Simulation summary

crystal & symmetry & case & theory & remark & result & experimental value \\
\hline
AsCl$_{4}$N$_{3}$S$_{20}$ & P1 & - & r²SCAN+D4 & - & cell volume per atom 28 Å³/atom & - \\
H$_{6}$Mg$_{3}$Os & Cmc2$_{1}$ & - & DFT-r2SCAN & - & theoretical density 4.31 g/cm3; decomposition energy ΔE$_{d}$ (compound minus competing phases) 31 meV per atom; cohesive energy E$_{c}$ 3.06 eV per atom & - \\
Li7Si2O6(AsO4) & Cm & element: Li, temperature: 800, vacancies: 2 & PET-MAD, by classical dynamics & an upper limit & log10 of the Li tracer diffusion coefficient (or its upper bound) at 800 K with 2% Li vacancies, from MD with a universal interatomic potential -6.91 cm²/s; base-10 logarithm of the lithium ion conductivity (or its upper limit) at 800 K with 2% vacancies on the lithium sublattice from molecular dynamics using a universal machine-learning potential -1.79 S/cm & - \\
B$_{4}$NbTaZr$_{2}$ & Pmm2 & - & DFT-r2SCAN & - & formation enthalpy -0.8 eV per atom & - \\
GaLa$_{2}$MnO$_{6}$ & C2/m & - & DFT-r2SCAN & - & largest site-resolved magnetic moment 3.23 Bohr magnetons; saturation magnetization 0.00 T; E(lowest non-FM order) − E(FM) -2 meV per magnetic atom & - \\
chromium dichloride & Pnnm & - & r²SCAN+U & - & formation enthalpy -1.3 eV per atom & formation enthalpy -94.5 kcal/mol (orthorhombic, 298 K) \\
MnO$_{6}$SiSr$_{2}$ & P2$_{1}$/m & - & r²SCAN+U & - & cell volume per atom 13 Å³/atom & - \\
HgO$_{6}$Sb$_{2}$ & P$\bar{3}$1m & - & DFT-r2SCAN & - & formation enthalpy -1.3 eV per atom & - \\
Pd$_{3}$Zn$_{4}$ & P$\bar{1}$ & - & DFT-r2SCAN & - & formation enthalpy -0.5 eV per atom & - \\
AuCd$_{4}$ & Im$\bar{3}$m & - & DFT-r2SCAN & - & cell volume per atom 25 Å³/atom & - \\
AgO$_{2}$Rb$_{2}$ & C2/m & without spin polarization & DFT-r2SCAN & - & formation enthalpy -0.9 eV per atom & - \\
Sr2CdSb2 & Cmc21 & - & DFT-HSE06 & - & calculated smallest valence-to-conduction band separation at the same k-point 1.27 eV; theoretical density 5.17 g/cm3 & - \\
BaCsS$_{4}$V & P2$_{1}$/m & - & DFT-PBE & - & theoretical density 3.26 g/cm3; decomposition energy ΔE$_{d}$ (compound minus competing phases) -57 meV per atom; cohesive energy E$_{c}$ 4.33 eV per atom & - \\
AlMgO$_{4}$V & P4$_{1}$ & - & r²SCAN+U & - & calculated VBM–CBM gap 1.7 eV & - \\
CrCsF$_{4}$ & P$\bar{6}$2m & - & r²SCAN+U & - & theoretical density 4.18 g/cm3; decomposition energy ΔE$_{d}$ (compound minus competing phases) -23 meV per atom & - \\
cesium trifluorostannate & Cmcm & - & DFT-HSE06 & - & calculated smallest valence-to-conduction band separation at the same k-point 3.41 eV & - \\
iron titanium trioxide & P$\bar{1}$ & - & r²SCAN+U & - & largest site-resolved magnetic moment 3.42 Bohr magnetons; saturation magnetization 0.00 T; E(lowest non-FM order) − E(FM) -3 meV per magnetic atom & FeTiO3 (ilmenite, R-3): ordered moment 4 μB (for Fe) \\
double perovskite Ba$_{2}$InO$_{6}$Sb & - & - & DFT-HSE06 & - & calculated VBM–CBM gap 2.6 eV & - \\
NiO$_{2}$Zn & P4/mmm & - & r²SCAN+U+rVV10 & - & formation enthalpy -1.4 eV per atom & - \\
GaAl3N4 & P63mc & - & DFT-r2SCAN & - & cell volume per atom 11 Å³/atom & - \\
AlMg$_{2}$N$_{5}$Si$_{2}$ & Cc & without spin polarization & DFT-r2SCAN & - & theoretical density 3.17 g/cm3; cohesive energy E$_{c}$ 5.40 eV per atom & - \\
wurtz-stannite CdLi$_{2}$S$_{4}$Sn & - & - & HSEsol & - & net magnetization 0.0 μ_B/atom & - \\
cation-ordered orthorhombic zinc titanium nitride & - & - & DFT-HSE06 & - & formation enthalpy -1.0 eV per atom & - \\
(C$_{4}$H$_{4}$N$_{2}$)(C$_{2}$Br$_{4}$) & P$\bar{1}$ & - & r²SCAN+rVV10 & - & formation enthalpy 0.2 eV per atom & - \\
F$_{6}$NS$_{2}$Sb & C2/m & - & DFT-HSE06 & - & calculated VBM–CBM gap 3.4 eV & - \\
Cs$_{7}$SbTe & F$\bar{4}$3m & - & r²SCAN+rVV10 & - & formation enthalpy -0.5 eV per atom & - \\
I$_{4}$La$_{2}$Te & C2/m & - & DD-r²SCANH with spin-orbit coupling & - & calculated VBM–CBM gap 2.0 eV & - \\
As$_{2}$H$_{3}$I$_{4}$N & P1 & - & DFT-HSE06 & - & calculated smallest valence-to-conduction band separation at the same k-point 2.37 eV & - \\
Br$_{3}$CaIn & Cmcm & - & DFT-HSE06 & - & calculated VBM–CBM gap 3.8 eV & - \\
BrCsF$_{4}$Pb$_{2}$ & P4/mmm & - & r²SCAN+rVV10 & - & theoretical density 6.63 g/cm3; decomposition energy ΔE$_{d}$ (compound minus competing phases) 43 meV per atom; cohesive energy E$_{c}$ 3.92 eV per atom & - \\
Lu3Zn3Ge2SbO14 & P321 & - & DFT-HSE06 & - & calculated smallest valence-to-conduction band separation at the same k-point 4.67 eV; bandgap calculated with spin–orbit coupling (SOC) 4.56 eV; theoretical density 7.00 g/cm3; decomposition energy ΔE$_{d}$ (compound minus competing phases) 75 meV per atom & - \\
FeO$_{3}$Rb$_{2}$ & Cmcm & - & r²SCAN+U & the magnetic order is undecided & largest site-resolved magnetic moment 3.14 Bohr magnetons; saturation magnetization 0.39 T; E(lowest non-FM order) − E(FM) -0.1 meV per magnetic atom & - \\